Calculated properties

With r²SCAN, we obtain for a Ga atom (bonded to 4 O; 3.41 Å from the defect) at an O vacancy holding one H (charge +1; as H on metal; the missing O was bonded to 2 Ga and 2 Zn; nearest metals Zn at 1.6 Å, Zn at 2.2 Å, Ga at 2.3 Å, Ga at 2.6 Å and Ga at 3.5 Å) in amorphous InGaZnO4 quenched at 3 K/ps (remark: such values missed their lab check; a learned potential made the glass) a ⁷¹Ga quadrupole coupling constant (C_Q) of 8.3 MHz and a quadrupolar asymmetry parameter ηQ of 0.72.